Simulation summary

β-Ga$_{2}$O$_{3}$ in C2/m, No. 12, Ga-site Fe, octahedral Ga site, neutral charge state with 5 unpaired electrons, defect concentration 1×10²⁰ cm⁻³ / HSE06 (partly with r2SCAN force constants) + T-matrix and Boltzmann transport (remark: the same calculation in r2SCAN missed its lab check; leaves out scattering by the defect's spin or reorientation; the change in the bonds probably reaches beyond the atoms calculated; the longest shear waves are probably too slow) / mean phonon-defect scattering rate from the force-constant change alone (1 THz) 0.011 ns⁻¹
GaAs, As-site S, q = +1, defect density 1×10²⁰ cm⁻³, without phonon-carrier scattering / r2SCAN + T-matrix and Boltzmann transport (remark: this method missed its lab check on dopants that give free carriers; the defect's scattering is probably a little low) / mean phonon-defect scattering rate from the force-constant change alone (0.5 THz) 0.0020 ns⁻¹ / mean phonon-defect scattering rate from the force-constant change alone (1 THz) 0.042 ns⁻¹ / mean phonon-defect scattering rate from the force-constant change alone (1.5 THz) 0.48 ns⁻¹ / mean phonon-defect scattering rate from the force-constant change alone (2 THz) 3.7 ns⁻¹ / mean phonon-defect scattering rate from the force-constant change alone (3 THz) 6.6 ns⁻¹ / mean phonon-defect scattering rate from the force-constant change alone (4 THz) 8.3 ns⁻¹